Computed values

formula & space group & case & method & work function [eV] \\
\hline
O13 V6(001) slab & C2/m, No. 12 & terminated by 2 O over O & DFT (r2SCAN) & 5.24 \\